monoclinic Ag₂CO₃, (0 0 1) facet, 9.8 Å slab / PBEsol / VBM depth below vacuum: 6.13 eV
InAl₂N₃ (indium aluminum nitride) (space group #156), (112̄0) facet, 6.5 Å slab / LDA / VBM depth below vacuum: 5.57 eV
GaAl3P2Sb2 (space group R3m), (11-20) surface, 4.2 Å film / PBE / VBM depth below vacuum: 5.43 eV
2H-S₂Sn, ultrathin sheet, 1-layer / HSE06 / VBM depth below vacuum: 7.36 eV [experimental value: S2Sn (P-3m1): ionisation energy = 6.44 eV (single crystal, 300 K, slight surface contamination, possible band bending, XPS)]
alpha-AlLiO₂, (112̄0) facet, 4.2 Å slab / revPBE / VBM depth below vacuum: 5.13 eV
AlInO3 (space group R3c), (11-20) surface, 10.3 Å film / PBEsol / VBM depth below vacuum: 6.65 eV
wurtzite InN, (101̄0) facet, 12.4 Å slab / HSE06 / VBM depth below vacuum: 5.62 eV
I₂Li₄O, ultrathin sheet / LDA / VBM depth below vacuum: 6.20 eV
ordered Cs₀.₅Rb₀.₅AuSe, (010) surface slab, ca. 11 Å thick, in the ordered crystal's own setting, outermost Rb sites occupied by Ag / RPBE / VBM depth below vacuum: 4.46 eV
3R-MoSe₂, ultrathin sheet, 4 monolayers / PBE (remark: doubtful) / VBM depth below vacuum: 5.12 eV
CaMgGe (calcium magnesium germanide) (space group #216), (1 1 0) facet, 14.4 Å slab / WC / VBM depth below vacuum: 3.21 eV
F₆RbSb (space group #148), (112̄0) facet, 11.6 Å slab / HSEsol / VBM depth below vacuum: 11.47 eV
ClFSr (space group #194), (112̄0) facet, 4.1 Å slab / PBEsol / VBM depth below vacuum: 7.60 eV
BiSbSnTe₄, ultrathin sheet / LAK (remark: doubtful) / VBM depth below vacuum: 4.86 eV
SnSi₂ (tin silicide) (space group #74), (1 0 0) facet, 8.1-Å-thick slab passivated with hydrogen / vdW-DF / VBM depth below vacuum: 4.69 eV
YIn₂N₃ (yttrium indium nitride) (space group #71), (0 1 0) facet, 9.7 Å slab / vdW-DF-C09 / VBM depth below vacuum: 4.09 eV
ordered Si₀.₅Ge₀.₅O₂ (space group #4), (1 0 0) facet, 4.4 Å slab / LDA / VBM depth below vacuum: 8.66 eV
AgTaO₃ (silver tantalum oxide) (space group #167), (112̄0) facet, 8.2 Å slab / PBEsol / VBM depth below vacuum: 5.88 eV
ordered PbZr₀.₅Ti₀.₅O₃ (space group #38), (0 1 0) facet, 4.0 Å slab / PBEsol / VBM depth below vacuum: 5.00 eV
C₃Ge₂Si₅ (space group #5), (1 0 0) facet, 15.3 Å slab / r2SCAN (remark: doubtful: the cells may differ in a second way, such as a distortion that only some of them made, so their differences needn't come from the stated change) / VBM depth below vacuum: 4.85 eV
CdCl2-type Cl₂Ni, ultrathin sheet, 3 monolayers / LDA / VBM depth below vacuum: 6.27 eV
YNbO₄ (yttrium niobium oxide) (space group #13), (0 0 1) facet, 5.3 Å slab / LDA / VBM depth below vacuum: 7.39 eV
NaCl-type HK, (1 1 0) facet, 4.0 Å slab / rev-vdW-DF2 / VBM depth below vacuum: 3.63 eV
AgF₄H₂Na (space group #12), (0 1 0) facet, 8.8 Å slab / LDA / VBM depth below vacuum: 6.08 eV